First-principles data

Q: What does r2SCAN+rVV10 give for a gain peak (mostly the O-H stretch of hydrogen-bonded OH bonded to Mo and Si) in the infrared difference spectrum (after less before, reacting groups only, field normal to the surface, 20 cm-1 line width) of the step Mo(CO)6 → Mo(CO)5* + CO on α-cristobalite SiO2(101) surface with 4.9 single silanol groups per nm² (cell area 1.6 nm²) (remark: not checked against measurements; the product may have lower forms)?
A: The increase in infrared intensity per cell (equivalent single line of the same height) is 1.6 km/mol.

Task: estimate the r2SCAN+rVV10 result for a gain peak (mostly the scissor of BH2 bonded to two Ge) in the infrared difference spectrum (after less before, reacting groups only, field normal to the surface, 20 cm-1 line width) of the step BH3(g) + H* → BH2* + H2(g) (at a surface Ge atom next to Ge) on H-terminated Si(001)-(2×1) (cell area 2.4 nm²) (remark: not checked against measurements; this method's intensities are noisy on Si and Ge, and weak ones by twofold or more; the product may have lower forms).
Answer: increase in infrared intensity per cell (equivalent single line of the same height) 9.2 km/mol